DFT results

Substitutional P on the Te site (P_Te) (next to 4 Zn) in HgZn2S2Te (space group P3m1, trigonal) (1 in 8) was studied in mBEEF (remark: doubtful), where its total magnetization of the cell equals 0.111 Bohr magnetons and its maximum atom-resolved spin moment equals 0.018 Bohr magnetons.

Within PBEsol, substitutional Ce on the W site (Ce_W) in tetragonal WO3 (space group P4/ncc, tetragonal) (25% Ce) (remark: doubtful: the moment doesn't fit the electron count, so bands are partly filled on this k-mesh) is found to have a total magnetization of the cell of 1.125 Bohr magnetons and a maximum atom-resolved spin moment of 0.214 Bohr magnetons.

Within PBEsol, substitutional Fe on the Ni site (Fe_Ni) in MgNiO2 (space group Pmmm, orthorhombic) (1 in 8) (remark: doubtful: the moment doesn't fit the electron count, so bands are partly filled on this k-mesh) is found to have a total magnetization of the cell of 2.228 Bohr magnetons and a maximum atom-resolved spin moment of 3.291 Bohr magnetons.

Substitutional Sn on the I site (Sn_I) in IOF3 (space group P212121, orthorhombic) (25% Sn) was studied in LDA, where its total magnetization of the cell equals 1 Bohr magnetons and its maximum atom-resolved spin moment equals 0.198 Bohr magnetons.

Within r2SCAN+D3(BJ), substitutional Cd on the Sc site (Cd_Sc) in ScInGaN3 (space group Cc, monoclinic) (1 in 6) is found to have a total magnetization of the cell of 1 Bohr magnetons and a maximum atom-resolved spin moment of 0.219 Bohr magnetons.

A neutral Cr vacancy in Hf2TiCrN4 (space group I-4m2) (32-atom cell) was studied in HSE06 (remark: doubtful), where its total magnetization of the cell equals 9.54 Bohr magnetons.

Substitutional Re on the Nb site (Re_Nb) in monoclinic GdNbO4 (25% Re) was studied in OFR2, where its total magnetization of the cell equals 30 Bohr magnetons and its maximum atom-resolved spin moment equals 6.663 Bohr magnetons.

Within vdW-DF2, substitutional N on the O site (N_O) (next to 3 Al and 1 Mg) in Mg2GaAl3O8 (space group R3m, rhombohedral) (1 in 32) is found to have a total magnetization of the cell of 0.999 Bohr magnetons and a maximum atom-resolved spin moment of 0.464 Bohr magnetons.

Within TASK, substitutional Co on the Mg site (Co_Mg) in Mg2SiO4 (space group Fd-3m, cubic) (1 in 16) is found to have a total magnetization of the cell of 3.004 Bohr magnetons and a maximum atom-resolved spin moment of 2.662 Bohr magnetons.

Within r2SCAN, a neutral Zn vacancy in La2NiZnO6 (space group C2/m) (40-atom cell) is found to have a total magnetization of the cell of 2 Bohr magnetons and a maximum atom-resolved spin moment of 0.124 Bohr magnetons.

Within HISS, Fe substituting for Al in L12 TiAl3 (space group Pm-3m) (1 in 24) (remark: doubtful) is found to have a total magnetization of the cell of 2.786 Bohr magnetons.

Substitutional Cr on the Sc site (Cr_Sc) in delafossite ScCuO2 (space group R-3m, rhombohedral) (1 in 7) was studied in r2SCAN, where its total magnetization of the cell equals 3 Bohr magnetons and its maximum atom-resolved spin moment equals 2.604 Bohr magnetons.

Substitutional Pd on the Zn site (Pd_Zn) in zincite (ZnO) (1 in 18) was studied in r2SCAN, where its total magnetization of the cell equals 2 Bohr magnetons and its maximum atom-resolved spin moment equals 1.150 Bohr magnetons.

Re substituting for Ta (site 2 of 2) in SrTa2V2O11 (space group Cm) (1 in 4) was studied in PBEsol (remark: doubtful: the moment doesn't fit the electron count, so bands are partly filled on this k-mesh), where its total magnetization of the cell equals 1.5 Bohr magnetons and its maximum atom-resolved spin moment equals 0.548 Bohr magnetons.

A neutral Au vacancy in CsAuCdSe2 (space group C2/m) (30-atom cell) was studied in r2SCAN+D4 (remark: doubtful), where its total magnetization of the cell equals 0.436 Bohr magnetons and its maximum atom-resolved spin moment equals 0.108 Bohr magnetons.

Bi substituting for Po in Cs2PoI6 (space group Fm-3m) (1 in 4) was studied in r2SCAN, where its total magnetization of the cell equals 0.997 Bohr magnetons and its maximum atom-resolved spin moment equals 0.072 Bohr magnetons.

Substitutional Fe on the Ni site (Fe_Ni) (site 1 of 2) in Ni3Se4O10Cl2 (space group C2/m, monoclinic) (11.1% Fe) was studied in r2SCAN+rVV10 (remark: not the ground state), where its total magnetization of the cell equals 20 Bohr magnetons and its maximum atom-resolved spin moment equals 3.557 Bohr magnetons.

Within LDA, a neutral vacancy on the Al sublattice (V_Al) (site 4 of 4) in In2Al4P5Sb (space group P3m1, trigonal) (36-atom cell) (remark: doubtful: the moment doesn't fit the electron count, so bands are partly filled on this k-mesh) is found to have a total magnetization of the cell of 1.224 Bohr magnetons and a maximum atom-resolved spin moment of 0.277 Bohr magnetons.

C substituting for Si in Ni2SiO4 (space group Fd-3m) (1 in 4) was studied in PBEsol, where its total magnetization of the cell equals 16 Bohr magnetons and its maximum atom-resolved spin moment equals 1.565 Bohr magnetons.

Bi substituting for Ca in CaMnF5 (space group C2/c) (1 in 4) was studied in PBEsol (remark: not the ground state), where its total magnetization of the cell equals 17 Bohr magnetons and its maximum atom-resolved spin moment equals 3.575 Bohr magnetons.

Within r2SCAN, substitutional vanadium on the Cu site in Cu2HgSnTe4 (space group I-42m, tetragonal) (1 in 8) (remark: doubtful: the moment doesn't fit the electron count, so bands are partly filled on this k-mesh) is found to have a total magnetization of the cell of 3.53 Bohr magnetons and a maximum atom-resolved spin moment of 2.679 Bohr magnetons.

A neutral Bi vacancy in KBiS2 (space group P-3m1) (36-atom cell) was studied in r2SCAN (remark: doubtful: the moment doesn't fit the electron count, so bands are partly filled on this k-mesh), where its total magnetization of the cell equals 2.755 Bohr magnetons and its maximum atom-resolved spin moment equals 0.124 Bohr magnetons.

Within r2SCAN+D3(BJ), a neutral Bi-on-Ag antisite defect (Bi_Ag) in AgBiSBr2 (space group Cmcm, orthorhombic) (30-atom cell) (remark: doubtful) is found to have a total magnetization of the cell of 0.500 Bohr magnetons and a maximum atom-resolved spin moment of 0.172 Bohr magnetons.

Substitutional Nb on the Zn site (Nb_Zn) in chalcopyrite ZnSiAs2 (6.25% Nb) was studied in N12, where its total magnetization of the cell equals 0.999 Bohr magnetons and its maximum atom-resolved spin moment equals 0.544 Bohr magnetons.